one aluminum atom on free-standing monolayer 1H-MoSe2 with a vacancy of one molybdenum and all its six selenium neighbours by RPBE on r2SCAN+rVV10 geometries (remark: the same calculation in r2SCAN+rVV10 missed its lab check; the empty opening is metastable) → E_bind at the most favourable binding site, free-atom reference, positive when bound 5.60 eV, ΔE_min (ref. adatom on pristine sheet) -4.81 eV
one Ta atom on suspended single-layer 1H-MoSe2 containing one Mo vacancy by r2SCAN+rVV10 (remark: this method missed its lab check) → E_bind at the most favourable binding site, free-atom reference, positive when bound 14.70 eV, adsorption energy at the most stable site relative to bulk Ta, negative if more stable than the bulk -6.40 eV, ΔE_min (ref. adatom on pristine sheet) -12.19 eV
single Sn atom on a suspended 1T-PtSe2 monolayer containing a single Pt vacancy by HSE06+rVV10 on r2SCAN+rVV10 geometries (remark: the same calculation in r2SCAN+rVV10 missed its lab check; the atom pulls one of the sheet's from its place; a much deeper state that heals the lattice may be missing; a lower state that displaces an atom of the sheet isn't counted) → E_bind at the most favourable binding site, free-atom reference, positive when bound 4.09 eV, ΔE_min (ref. adatom on pristine sheet) -2.49 eV
single Ga atom on freestanding pristine monolayer 1T-PtSe2 by rev-vdW-DF2 on r2SCAN+rVV10 geometries (remark: the same calculation in r2SCAN+rVV10 missed its lab check; may not be converged) → E_bind at the most favourable binding site, free-atom reference, positive when bound 2.38 eV, relative energy of the permeation transition state (reference: isolated atom) -0.06 eV
copper (Cu) (space group Fm-3m), Al-Si pair (Al on Cu's site and Si on Cu's site), 108-site cell, d_pair = 3.61 Å, site-to-site distance 3.57 Å, 4 host neighbors in common by DFT-r2SCAN (remark: this method missed its lab check on indium's pairs in Cu and Ag; may not be converged with the k-mesh) → binding energy E_b (positive values indicate an attractive interaction) -0.019 eV
one Bi atom on free-standing monolayer 1T-TiS2 with one S vacancy in the upper face by RPBE on r2SCAN+rVV10 geometries (remark: the same calculation in r2SCAN+rVV10 missed its lab check) → E_bind at the most favourable binding site, free-atom reference, positive when bound 1.65 eV, relative energy of the permeation transition state (reference: isolated atom) 1.43 eV, ΔE_min (ref. adatom on pristine sheet) -0.64 eV, energy relative to an adatom on the pristine sheet at the transition state for passing through 2.44 eV
Cr adatom on a free-standing 1H-WSe2 monolayer with a V_Se2 column vacancy (top and bottom Se of the same column missing) by rev-vdW-DF2 on r2SCAN+rVV10 geometries (remark: the same calculation in r2SCAN+rVV10 missed its lab check) → E_bind at the most favourable binding site, free-atom reference, positive when bound 2.35 eV, ΔE_min (ref. adatom on pristine sheet) -1.46 eV
one palladium atom on an unsupported 1T-ZrS2 monolayer with two sulfur vacancies, one on each side, at the closest possible distance by rev-vdW-DF2 on r2SCAN+rVV10 geometries (remark: the same calculation in r2SCAN+rVV10 missed its lab check; the empty opening is metastable) → E_bind at the most favourable binding site, free-atom reference, positive when bound 4.51 eV, relative energy of the permeation transition state (reference: isolated atom) -3.50 eV, ΔE_min (ref. adatom on pristine sheet) -0.83 eV, energy relative to an adatom on the pristine sheet at the transition state for passing through 0.18 eV
one Sb atom on free-standing monolayer h-BN with a 21.8° tilt boundary of pentagons and heptagons, with N-N bonds by HSE06+rVV10 on r2SCAN+rVV10 geometries (remark: the same calculation in r2SCAN+rVV10 missed its lab check) → E_bind at the most favourable binding site, free-atom reference, positive when bound 0.84 eV, relative energy of the permeation transition state (reference: isolated atom) 3.37 eV, ΔE_min (ref. adatom on pristine sheet) -0.67 eV, energy relative to an adatom on the pristine sheet at the transition state for passing through 3.54 eV
aluminum (Al) (space group Fm-3m), Si-H pair (Si on Al's site and interstitial H), 108-site supercell, pair separation 3.26 Å, 2 common host neighbors, H coordinated by 4 Al by DFT-r2SCAN (remark: not checked against measurements) → binding energy E_b (positive values indicate an attractive interaction) -0.008 eV
single Cs atom on defective monolayer h-BN (free-standing, single N vacancy) by rev-vdW-DF2 on r2SCAN+rVV10 geometries (remark: the same calculation in r2SCAN+rVV10 missed its lab check) → E_bind at the most favourable binding site, free-atom reference, positive when bound 1.47 eV, relative energy of the permeation transition state (reference: isolated atom) 8.61 eV, ΔE_min (ref. adatom on pristine sheet) -1.17 eV, energy relative to an adatom on the pristine sheet at the transition state for passing through 8.91 eV
W adatom on a free-standing 1H-MoS2 monolayer with a nearest-neighbour S divacancy in the top layer by HSE06+rVV10 on r2SCAN+rVV10 geometries (remark: the same calculation in r2SCAN+rVV10 missed its lab check; a lower state that displaces an atom of the sheet isn't counted) → E_bind at the most favourable binding site, free-atom reference, positive when bound 5.81 eV, ΔE_min (ref. adatom on pristine sheet) -3.97 eV
Bi adatom on freestanding N-doped divacancy graphene with 4 N atoms substituted at the vacancy edge by HSE06+rVV10 on r2SCAN+rVV10 geometries (remark: the same calculation in r2SCAN+rVV10 missed its lab check) → E_bind at the most favourable binding site, free-atom reference, positive when bound 2.90 eV, relative energy of the permeation transition state (reference: isolated atom) 0.98 eV, ΔE_min (ref. adatom on pristine sheet) -2.70 eV, energy relative to an adatom on the pristine sheet at the transition state for passing through 1.17 eV
single Hf adatom on free-standing graphene with a divacancy whose reconstruction gives three five-membered and three seven-membered rings by RPBE on r2SCAN+rVV10 geometries (remark: the same calculation in r2SCAN+rVV10 missed its lab check) → E_bind at the most favourable binding site, free-atom reference, positive when bound 2.98 eV, relative energy of the permeation transition state (reference: isolated atom) 0.47 eV, ΔE_min (ref. adatom on pristine sheet) -2.10 eV, energy relative to an adatom on the pristine sheet at the transition state for passing through 1.36 eV
isolated W adatom on free-standing graphene containing a Stone-Wales defect by RPBE on r2SCAN+rVV10 geometries (remark: the same calculation in r2SCAN+rVV10 missed its lab check) → E_bind at the most favourable binding site, free-atom reference, positive when bound 2.64 eV, relative energy of the permeation transition state (reference: isolated atom) 0.42 eV, ΔE_min (ref. adatom on pristine sheet) -2.59 eV, energy relative to an adatom on the pristine sheet at the transition state for passing through 0.47 eV
one Co atom on free-standing pristine monolayer GaS by HSE06+rVV10 on r2SCAN+rVV10 geometries (remark: the same calculation in r2SCAN+rVV10 missed its lab check) → E_bind at the most favourable binding site, free-atom reference, positive when bound 2.50 eV, relative energy of the permeation transition state (reference: isolated atom) -0.57 eV
single Rh atom on freestanding InSe monolayer with one Se vacancy in the top Se layer by RPBE on r2SCAN+rVV10 geometries (remark: the same calculation in r2SCAN+rVV10 missed its lab check) → E_bind at the most favourable binding site, free-atom reference, positive when bound 5.22 eV, relative energy of the permeation transition state (reference: isolated atom) -2.47 eV, ΔE_min (ref. adatom on pristine sheet) -2.32 eV, energy relative to an adatom on the pristine sheet at the transition state for passing through 0.43 eV
Mn/1H-MoSe2 monolayer with one upper-face Se monovacancy (one Mn atom, no substrate) by rev-vdW-DF2 on r2SCAN+rVV10 geometries (remark: the same calculation in r2SCAN+rVV10 missed its lab check) → E_bind at the most favourable binding site, free-atom reference, positive when bound 3.40 eV, relative energy of the permeation transition state (reference: isolated atom) -0.94 eV, ΔE_min (ref. adatom on pristine sheet) -2.79 eV, energy relative to an adatom on the pristine sheet at the transition state for passing through -0.32 eV
single chromium atom on free-standing graphene with a C monovacancy under a 2% biaxial tensile strain by rev-vdW-DF2 on r2SCAN+rVV10 geometries (remark: the same calculation in r2SCAN+rVV10 missed its lab check) → E_bind at the most favourable binding site, free-atom reference, positive when bound 6.91 eV, relative energy of the permeation transition state (reference: isolated atom) -4.22 eV
one In atom on free-standing graphene with a divacancy by r2SCAN+rVV10 (remark: this method missed its lab check) → E_bind at the most favourable binding site, free-atom reference, positive when bound 2.47 eV, relative energy of the permeation transition state (reference: isolated atom) -1.52 eV, adsorption energy at the most stable site relative to bulk In, negative if more stable than the bulk 0.17 eV, formation energy of the pass-through transition state, referenced to bulk In 1.13 eV, ΔE_min (ref. adatom on pristine sheet) -1.53 eV, energy relative to an adatom on the pristine sheet at the transition state for passing through -0.58 eV
one Na atom on free-standing graphene with a divacancy by RPBE on r2SCAN+rVV10 geometries (remark: the same calculation in r2SCAN+rVV10 missed its lab check) → E_bind at the most favourable binding site, free-atom reference, positive when bound 1.51 eV, relative energy of the permeation transition state (reference: isolated atom) 3.48 eV, ΔE_min (ref. adatom on pristine sheet) -1.07 eV, energy relative to an adatom on the pristine sheet at the transition state for passing through 3.92 eV
Pd adatom on free-standing single-layer 1H-MoS2 with a 21.8° tilt boundary of 5- and 7-fold rings containing Mo-Mo bonds by RPBE on r2SCAN+rVV10 geometries (remark: the same calculation in r2SCAN+rVV10 missed its lab check) → E_bind at the most favourable binding site, free-atom reference, positive when bound 2.56 eV, relative energy of the permeation transition state (reference: isolated atom) -0.30 eV, ΔE_min (ref. adatom on pristine sheet) -1.04 eV, energy relative to an adatom on the pristine sheet at the transition state for passing through 1.22 eV
single Fe atom on freestanding pristine monolayer 1T-TiS2 by r2SCAN+rVV10 (remark: this method missed its lab check) → E_bind at the most favourable binding site, free-atom reference, positive when bound 4.26 eV, relative energy of the permeation transition state (reference: isolated atom) -2.33 eV, adsorption energy at the most stable site relative to bulk Fe, negative if more stable than the bulk 0.62 eV, formation energy of the pass-through transition state, referenced to bulk Fe 2.56 eV
single Fe atom on freestanding GaS monolayer with one S vacancy in the top S layer by HSE06+rVV10 on r2SCAN+rVV10 geometries (remark: the same calculation in r2SCAN+rVV10 missed its lab check) → E_bind at the most favourable binding site, free-atom reference, positive when bound 3.33 eV, relative energy of the permeation transition state (reference: isolated atom) -0.49 eV, ΔE_min (ref. adatom on pristine sheet) -3.07 eV, energy relative to an adatom on the pristine sheet at the transition state for passing through -0.24 eV